First-principles data

At the DFT-r2SCAN level, Mg2In5Ga (Cmcm) shows a cell volume per atom of 23.7 A^3/atom.
According to r2SCAN+rVV10, monoclinic Cs2YAcS4 (P2/m) has a me* along b of 0.47 mₑ, a mn* at 12° to the bc-plane normal of 0.54 mₑ and a me* (12° from [001]) of 0.62 mₑ.
At the DFT-r2SCAN level, tetragonal ordered CaPt2Sn0.5Ge1.5 (P-4m2) shows an electron occupation of the 5d subshell per platinum atom of 9.1, a barycentre of the filled part of the Pt 5d band referenced to the Fermi energy of -3.84 eV, an electron occupation of the 5s subshell per tin atom of 1.4, a barycentre of the filled part of the Sn 5s band referenced to the Fermi energy of -8.08 eV, an electron occupation of the 5p subshell per tin atom of 2.8 and a barycentre of the filled part of the Sn 5p band referenced to the Fermi energy of -3.92 eV.
At the DFT-r2SCAN level, La2MnNi9 (P4/mmm) shows an electron occupation of the 3d subshell per nickel atom of 8.9 and a barycentre of the filled part of the Ni 3d band referenced to the Fermi energy of -1.76 eV.
At the DFT-r2SCAN level, cubic Zr4Bi3 (I-43d) shows a plasma frequency of 2.31 eV, a vF,rms of 2.57 ×10⁵ m/s and a product of electrical resistivity ρ and carrier mean free path λ of 25.2 ×10⁻¹⁶ Ω m².
At the r2SCAN+U level, BaCu3Rh4O12 (Im-3) shows a Js of 0.39 T and a spin polarization at the Fermi level of -85 %.
According to DFT-r2SCAN, hexagonal Ti6CuP2 (P-62m) has a NN Ti–Cu separation of 2.44 Å and a NN Ti–P separation of 2.55 Å.
At the DFT-r2SCAN level, Ca3Ni2Ge4 (C2/m) shows an electron occupation of the 3d subshell per nickel atom of 9.0, a barycentre of the filled part of the Ni 3d band referenced to the Fermi energy of -1.78 eV, an electron occupation of the 4s subshell per germanium atom of 1.5, a barycentre of the filled part of the Ge 4s band referenced to the Fermi energy of -8.67 eV, an electron occupation of the 4p subshell per germanium atom of 3.4 and a barycentre of the filled part of the Ge 4p band referenced to the Fermi energy of -2.66 eV.
At the DFT-HSE06 level, tetragonal KNa2Mg2H7 (I4/mmm) shows a calculated smallest direct gap of 4.87 eV and a bandgap calculated with spin–orbit coupling (SOC) of 4.38 eV.
At the DFT-r2SCAN level, orthorhombic FeGeOTe (P2_12_12_1) shows a Néel temperature TN of 317 K, a mean-field estimate of the ordering temperature of 465 K, a Weiss temperature θW of -510 K, a magnon bandwidth of 64 meV, a max. magnon speed of 32 km/s and a spin-wave velocity along the slowest direction of 23 km/s.
According to r2SCAN+U, Zn3FeO4 (Amm2) has a heat of formation of -1.61 eV atom⁻¹.
At the DFT-r2SCAN level, YPt9Al2 (P4/mmm) shows a mean Y Bader volume of 12.0 Å³, a mean Pt Bader volume of 18.2 Å³ and a mean Al Bader volume of 5.3 Å³.
At the DFT-r2SCAN level, monoclinic Pt5Ge (C2/m) shows a (ρλ)_max (worst transport axis) of 20.6 ×10⁻¹⁶ Ω m².
At the r2SCAN+rVV10 level, tetragonal CaSnSe2F (P4/nmm) shows a main component Vzz of the EFG tensor at Ca of 1.27 ×10²¹ V/m², an electric field gradient asymmetry η at the calcium nucleus of 0.00, an absolute value of the nuclear quadrupole coupling constant of calcium of 1.26 MHz, a Ca NQR frequency ν_NQR (highest line) of 0.269 MHz, a main component Vzz of the EFG tensor at Sn of -13.6 ×10²¹ V/m² and an electric field gradient asymmetry η at the tin nucleus of 0.00.
At the DFT-r2SCAN level, tetragonal Ca2Rh4GeP3 (P-4m2) shows a main component Vzz of the EFG tensor at Ca of 0.94 ×10²¹ V/m², an electric field gradient asymmetry η at the calcium nucleus of 0.70, an absolute value of the nuclear quadrupole coupling constant of calcium of 0.924 MHz, a Ca NQR frequency ν_NQR (highest line) of 0.188 MHz, a main component Vzz of the EFG tensor at Ge of -11.9 ×10²¹ V/m² and an electric field gradient asymmetry η at the germanium nucleus of 0.00.
According to DFT-r2SCAN, Zr6RhBi (Pm-3) has a modulus of rigidity of 29.5 GPa, a Young's modulus of 81.2 GPa, a negative ratio of transverse to axial strain of 0.38, a density of 8.32 g/cc, a bulk modulus B of 112 GPa and a Ranganathan–Ostoja-Starzewski anisotropy index of 2.1.
At the DFT-r2SCAN level, tetragonal SrCaLa2Co (P4/mmm) shows an electron occupation of the 5d subshell per lanthanum atom of 2.5, a barycentre of the filled part of the La 5d band referenced to the Fermi energy of -1.30 eV, an electron occupation of the 4f subshell per lanthanum atom of 0.2, a barycentre of the filled part of the La 4f band referenced to the Fermi energy of -1.09 eV, an electron occupation of the 3d subshell per cobalt atom of 8.0 and a barycentre of the filled part of the Co 3d band referenced to the Fermi energy of -1.53 eV.
At the DFT-r2SCAN level, YZr7 (Fm-3m) shows a cell volume per atom of 24.1 A^3/atom.
At the r2SCAN+rVV10 level, Sr2Ni2Si (R-3m) shows a cell volume per atom of 25.1 A^3/atom.
At the r2SCAN+U level, tetragonal LaAcCr2O8 (I-4m2) shows a convex hull distance ΔE_hull of 24 meV per atom, a density of 5.32 g/cc and a ΔHf (incl. SOC) of -2.783 eV atom⁻¹.
According to DFT-r2SCAN, tetragonal SmIr2P2 (P4/nmm) has an electronic density of states at the Fermi level N(EF) of 0.31 per eV per atom.
According to r2SCAN+rVV10, triclinic C12H16MoO7P (P-1) has an average Bader charge of Mo of 1.21 e, an average Bader charge of H of 0.07 e, an average Bader charge of C of 0.34 e, an average Bader charge of P of 2.47 e and an average Bader charge of O of -1.28 e.
Measurements on CuCrO2 (R-3m) find a band gap of 3.2 eV. At the DFT-HSE06 level, hexagonal copper(I) chromite (CuCrO2) (P6_3/mmc) shows a calculated energy band gap of 3.36 eV.
According to DFT-r2SCAN, Fe3Al (P2/m) has an average Bader charge of Fe of -0.33 e and an average Bader charge of Al of 0.98 e.